Q: What does r2SCAN give for dibarium diphosphate (Ba2P2O7) (C2/m)?
A: The softest optical mode frequency at q = 0 (negative if unstable) is -58.54 1/cm, the relative permittivity ε_r (electronic contribution, averaged over directions) is 2.645 and the n_avg (long-wavelength limit, mean over directions) is 1.627.

Q: What does HSE06 give for In2Al4N3As3 (P3m1) (on the lattice of Ga2Al4N3As3)?
A: The N(E) within ~0.4 eV of E_F is 0.050 states/eV per atom.

Task: estimate the r2SCAN result for TiRhCuAl (F-43m).
Answer: density ρ 7.250 g/cm^3, mean NN distance 2.618 angstrom, unit-cell parameter a 6.046 angstrom and average of the 8 shortest interatomic distances from the Rh site 2.618 angstrom

Q: What does WC give for ordered Sn0.5Ge0.5P (I-42d)?
A: The N(E) within ~0.2 eV of E_F is 0.257 states/eV per atom.

Task: estimate the PBEsol result for scandium orthotantalate (ScTaO4) (I-4m2) (-1.5% axial strain in the [001] direction).
Answer: softest optical mode frequency at q = 0 (negative if unstable) 104.7 1/cm, average lattice thermal conductivity at room temperature 13.45 W/m·K, lattice contribution to the thermal conductivity normal to the c axis at room temperature 17.95 W/m·K, lattice thermal conductivity in the c direction at room temperature 4.438 W/m·K and κ_l,avg (300 K, no isotope scattering) 13.45 W/m·K

Task: estimate the HSE06 result for In2HfBr2I4 (C2/m) (remark: without LO-TO splitting).
Answer: top zone-centre optical mode 202 1/cm

Task: estimate the PBEsol result for SrAg2Zn (R-3m).
Answer: N(E) within ~0.2 eV of E_F 0.420 states/eV per atom, Fermi-surface average of v_F 8.106 10⁵ m/s, polycrystalline shear modulus in the Voigt-Reuss-Hill approximation 20.94 GPa, VRH Young's modulus 54.60 GPa, elastic constant C11 100.4 GPa and elastic constant C12 45.86 GPa

Q: What does HSE06 give for Ti3Fe2Zn (P4/mmm)?
A: The softest optical mode frequency at q = 0 (negative if unstable) is 120.5 1/cm.

Q: What does PBEsol give for Ta4Cr3 (P6/mmm) (remark: without LO-TO splitting)?
A: The top zone-centre optical mode is 307 1/cm.

Q: What does PBEsol give for ordered BeSe0.5S0.5 (Cmmm)?
A: The bulk modulus B_0 is 80 GPa.

Q: What does GW (G0W0 from r²SCAN) give for Li2ScTlS2Se2 (P1) (-1.5% axial strain in the [010] direction)?
A: The theoretical bandgap energy is 3.04 eV.

Q: What does HSE06 give for half-Heusler HfPdSn?
A: The theoretical bandgap energy is 0.61 eV.

Task: estimate the PBEsol result for La2Ir2Cu (Immm) (remark: without LO-TO splitting).
Answer: top zone-centre optical mode 219 1/cm

Q: What does HSE06 give for Sr2InO3F (P4/nmm)?
A: The theoretical minimum direct energy gap is 4.562 eV.

Task: estimate the MACE-MPA-0 (machine-learned potential) result for HfTiAg (P4/nmm).
Answer: bulk modulus B_0 108 GPa

Task: estimate the MACE-MPA-0 (machine-learned potential) result for Ca2LaTaO6 (R-3).
Answer: V/N 14.8 Å³/atom

Task: estimate the LDA result for Ca2SnBi (P4/mmm).
Answer: N(E) within ~0.4 eV of E_F 0.467 states/eV per atom

Task: estimate the MACE-MPA-0 (machine-learned potential) result for TaMoCuPt (Pmmm).
Answer: polycrystalline shear modulus in the Voigt-Reuss-Hill approximation 80.58 GPa, VRH Young's modulus 218.2 GPa, Poisson's ratio ν_H in the Hill approximation 0.354, polycrystalline longitudinal sound velocity 4.920 km/s, polycrystalline shear wave velocity 2.339 km/s and elastic Debye temperature θ_D 317.0 K

Task: estimate the MACE-MPA-0 (machine-learned potential) result for TaV5Rh2 (P-4m2).
Answer: enthalpy of formation -0.30 eV atom⁻¹

Q: What does r²SCAN+D3(BJ) give for Pt3TeSSe4 (Cm)?
A: The density ρ is 9.137 g/cm^3, the mean NN distance is 2.491 angstrom, the unit-cell parameter a is 12.39 angstrom, the b-axis lattice constant is 3.749 angstrom, the cell parameter along the c axis is 8.378 angstrom and the conventional-cell β is 97.72 deg.

Task: estimate the r2SCAN result for TiCuGe (P-62m).
Answer: V/N 14.4 Å³/atom

Q: What does LDA give for Cs3Au2I (Immm)?
A: The softest optical mode frequency at q = 0 (negative if unstable) is 17.19 1/cm.

Q: What does MACE-MPA-0+D3(BJ) (machine-learned potential) give for MgSnO3 (P21/m) (+1.5% biaxial strain in the (001) plane)?
A: The softest optical mode frequency at q = 0 (negative if unstable) is 95.50 1/cm.

Task: estimate the HSE06 result for Ni3Cu (P4/mmm) (remark: without LO-TO splitting).
Answer: top zone-centre optical mode 292 1/cm